DFT results

hydroxylated monoclinic HfO2(-111), with 2.3 terminal OH and 2.3 bridging OH per nm², surface O atom (bonded to 2 H and Hf; donating an H bond to O; 0.2 Å above the adsorbate-free surface's top heavy atom) beside intact adsorbed Cr(CO)6, coverage 0.76 per nm² by PBEsol ΔSCF on r2SCAN+rVV10 geometries (remark: its lab check passed, but had no case like this; a bond of the surface opens) → BE(O 1s) relative to E_vac of the surface prior to adsorption (single-line experimental calibration) 539.36 eV, O 1s binding energy shift relative to the substrate peak 4.02 eV
(101) face of alpha-cristobalite SiO2 carrying 4.9 hydroxyls per square nanometre as single silanols, surface O atom (bonded to H and Si, and to Zr of the adsorbate; level with the adsorbate-free surface's top heavy atom) beside the adsorbed product of the step O-Zr(NEtMe)3* + O3 → O-Zr(NEtMe)2(NMeCHMe-OOOH)* (earlier: Zr(NEtMe)4 binds at O-H and loses NEtMe as HNEtMe), surface coverage 0.61 nm⁻² by PBEsol ΔSCF on r2SCAN+rVV10 geometries (remark: its lab check passed, but had no case like this; the product may have lower forms) → BE(O 1s) relative to E_vac of the surface prior to adsorption (single-line experimental calibration) 538.74 eV, O 1s binding energy shift relative to the substrate peak 0.80 eV